Computed values

compound & symmetry & system & experimental value & theory & result \\
\hline
Al1 Ba1 Pd1 Si2 & I-4m2 & K substitutional on Ba (K_Ba), 1/5 substitution & - & r²SCAN & density of states within about 0.4 eV of the Fermi level 0.275 states/eV per atom \\
GaAl2AsSb2 & I-4m2 & (100) surface, 8.5 Å film & - & HSE06 & mean distance to the nearest neighbour 2.548 Å; distance between the film's outermost nuclei 7.003 Å; shortest distance between two atoms 2.434 Å \\
hexagonal ZnTiO$_3$ & - & Ti-site Ir (Ir$_{\mathrm{Ti}}$), with 12.5% iridium & undoped ZnTiO3 (R-3): band gap = 3.1 eV & GGA-PBEsol & computed widest gap near the Fermi level 1.614 eV; computed gap between filled and empty levels 0.000 eV \\
Ta2NbFe8Ga & P3m1 & neutral Ta vacancy (next to 12 Fe, 1 Ga and 3 Nb), 36-atom cell & - & PBEsol+DMFT & largest lasting moment of a d shell in the paramagnet 0.951 μB; largest instantaneous moment of a d shell 1.979 μB \\